Simulation summary

## substitutional N on the Si site at the MoSi2(110)/Si(111) interface, 1.95 × 10¹⁴ atoms per square centimeter
HSE06 hybrid DFT results
remark: another sort of site lies lower; an idealized interface; the same calculation in r2SCAN failed its lab check
electron barrier: 0.57 eV
hole barrier: 0.58 eV